* hydrolysis of the Ga–N bond in the GaN cluster model Ga(OH)F(H₂O)-NHGa(OH)₂(H₂O) by H2O in aqueous solution, 3 further explicit waters, in pure water, hydrolysis: r2SCAN-D4/SMD//B3LYP-D4 (remark: this method missed its lab check; the metal has fewer neighbors than in many solids, so may react far more easily than its film; the metal may hold too few waters; ωB97M-V's barriers on metals are below measured ones; forms with a further bridge, which can be much lower, were left out) Gibbs energy of activation at 25 °C taken as the largest increase from the reactants or any preceding minimum 54.0 kJ mol⁻¹, log10 k (Eyring, per bond, k in s⁻¹, 25 °C, pure water) 3.3
* Al3 As4 In1 (space group P-43m, cubic), Si interstitial (Siᵢ), an ordered alloy: G₀W₀@r2SCAN + r2SCAN relaxation energies (remark: a lower state may be missing; the guest may have taken a host atom's site; an unsure finite-size correction; not converged with the cell's size; not checked against measurements) (2+/4+) CTL above the VBM 0.28 eV
* amorphous In-Zn oxide (In:Zn = 1:5), O atom (bonded to 2 In and 2 Zn; 3.40 Å from the defect) at an O vacancy (charge 0; the missing O was bonded to 4 Zn; nearest metals Zn at 1.6 Å, Zn at 1.7 Å, Zn at 1.8 Å, Zn at 2.0 Å and Zn at 3.4 Å): r2SCAN (remark: such values missed their lab check; a learned potential made the glass) ¹⁷O NMR quadrupolar coupling parameter C_Q 1.91 MHz, asymmetry parameter of the nuclear quadrupole interaction 0.57
* interstitial H in amorphous In-Ga-Sn-O with an In:Ga:Sn atomic ratio of 4:1:1, 155-atom sample no. 4: HSE06 + transition-state theory with r2SCAN prefactors (remark: a learned potential made the glass; the activation energy is too high, to judge by measurements on In-Ga-Zn oxides) log D (base 10, D in cm²/s) for the +1 charge state at 100 °C -21.0, log D (base 10, D in cm²/s) for the +1 charge state at 200 °C -16.7, log D (base 10, D in cm²/s) for the +1 charge state at 300 °C -13.9, log D (base 10, D in cm²/s) for the +1 charge state at 400 °C -12.0
* Si2 Ti1 (space group Cmcm, orthorhombic), Ru atom occupying a Si lattice site (Ru_Si), the lowest of the inequivalent sites: optB86b-vdW on r2SCAN geometries (remark: not checked against measurements) defect formation energy of dissolved Ru, chemical potentials fixed by bulk Ru and bulk Si 0.10 eV
* insertion channel of the gas-phase GeH₂ + SiH₃N(CH₃)₂ reaction leading to CH₃N(CH₃)SiH₂GeH₃: ωB97M-V//ωB97X-D3(BJ) reaction enthalpy ΔHr (298 K) -164.6 kJ mol⁻¹, reaction Gibbs free energy (T = 100 °C, p = 1 bar) -106.3 kJ mol⁻¹, reaction Gibbs free energy (T = 200 °C, p = 1 bar) -90.0 kJ mol⁻¹, reaction Gibbs free energy (T = 300 °C, p = 1 bar) -73.9 kJ mol⁻¹, reaction Gibbs free energy (T = 400 °C, p = 1 bar) -57.8 kJ mol⁻¹
* reaction NiCp(NO)* → Ni(cyclo[CCHCHCHCH])(NO)* + H* on Ni/Si-terminated NiSi(111) precovered with 2.6 N(CH3)2 per nm², 1.16 nm² cell: harmonic transition-state theory on r2SCAN+rVV10//rev-vdW-DF2 (remark: the same calculation in rev-vdW-DF2 missed its lab check on clean surfaces' barriers; the layer rearranges into a higher form than its reference, and a lower one may exist; an adsorbed state may be short-lived; a lower path may have been missed; may be too fast, as any rise to the separated fragments isn't counted) log10 of the forward rate constant in s⁻¹ at 200 °C -1.8, log10 of the forward rate constant in s⁻¹ at 300 °C 0.8, log10 of the forward rate constant in s⁻¹ at 400 °C 2.8
* A-La₂O₃, vacancy–Y complex (V_O–Y_La), charge +1, spin 1/2, on the O site with 6 La at a mean 2.73 Å, about Cs symmetry, nucleus: La with 6 O at 2.30 to 2.70 Å, 4.11 Å from the atom with the most spin: r2SCAN on HSE06 geometries Voronoi spin population of the atom 0.117 electrons